{"formula": "ordered InAs₀.₇₅Sb₀.₂₅", "sg": "Amm2", "case": "(001) plane strained biaxially by -4.5%, remaining dimensions unchanged", "xc": "PBE", "energy relative to the unstrained cell [meV/atom]": 44.73, "mean in-plane stress, positive in tension [GPa]": -5.662}
{"formula": "ordered Hf₀.₅Zr₀.₂₅Ti₀.₂₅O₂", "sg": "Pm", "case": "under biaxial strain of -3% in the (001) plane", "xc": "PBEsol", "energy relative to the unstrained cell [meV/atom]": 14.84, "mean in-plane stress, positive in tension [GPa]": -7.240}
{"formula": "BaPbZr2O6", "sg": "Pmm2", "case": "+3% uniaxial strain along [001]", "xc": "rVV10", "energy relative to the unstrained cell [meV/atom]": 5.622, "uniaxial stress, positive in tension [GPa]": 3.578}
{"formula": "FePtNi₂", "sg": "Pmm2", "case": "under biaxial strain of -4.5% in the (001) plane", "xc": "SevenNet-0 (machine-learned potential)", "energy relative to the unstrained cell [meV/atom]": 28.34, "mean in-plane stress, positive in tension [GPa]": -7.568}
{"formula": "ordered W₀.₂₅Mo₀.₇₅Ru₃", "sg": "Pmm2", "case": "uniaxial ε_[001] = -3%, ε⊥ = 0", "xc": "PET-OMat-S (machine-learned potential)", "energy relative to the unstrained cell [meV/atom]": 16.18, "uniaxial stress, positive in tension [GPa]": -13.87}
{"formula": "ordered Al₀.₇₅Ga₀.₂₅P", "sg": "Cm", "case": "+1.2% axial strain in the [010] direction", "xc": "GFN1-xTB (tight binding)", "energy relative to the unstrained cell [meV/atom]": 0.973, "uniaxial stress, positive in tension [GPa]": 1.170}
{"formula": "HfVTi2O8", "sg": "Cmm2", "case": "+0.5% biaxial strain in the (100) plane", "xc": "PET-OMat-S (machine-learned potential)", "energy relative to the unstrained cell [meV/atom]": 0.907, "mean in-plane stress, positive in tension [GPa]": 2.547}
{"formula": "GaSbSe₂Te", "case": "atomically thin sheet, biaxial in-plane strain ε = +4.5%", "xc": "PBE", "energy relative to the unstrained cell [meV/atom]": 27.05, "mean in-plane stress, positive in tension [N/m]": 3.189}
{"formula": "ordered W₀.₇₅Mo₀.₂₅S₂", "sg": "P6̄m2", "case": "under biaxial strain of -3% in the (0001) plane", "xc": "CHGNet 0.3.0+D3(BJ) (machine-learned potential)", "energy relative to the unstrained cell [meV/atom]": 23.31, "mean in-plane stress, positive in tension [GPa]": -7.101}
{"formula": "thortveitite-type In2Ge2O7", "sg": "C2/m", "case": "+1% uniaxial strain along [001], other dimensions held", "xc": "PBE+D3(BJ)", "energy relative to the unstrained cell [meV/atom]": 0.821, "uniaxial stress, positive in tension [GPa]": 1.889}
{"formula": "Cu3Ni3In2Sb2", "sg": "Pmm2", "case": "-3.6% biaxial strain in the (001) plane", "xc": "PBEsol", "energy relative to the unstrained cell [meV/atom]": 22.19, "mean in-plane stress, positive in tension [GPa]": -6.221}
{"formula": "Al2AsN", "sg": "Cm", "case": "+0.5% biaxial strain in the (010) plane", "xc": "SevenNet-l3i5 (machine-learned potential)", "energy relative to the unstrained cell [meV/atom]": 0.373, "mean in-plane stress, positive in tension [GPa]": 0.745}